Computed values

## Ga₃Hf₄ (#220)
r2SCAN results
shear modulus: 58 GPa
Young's modulus: 151 GPa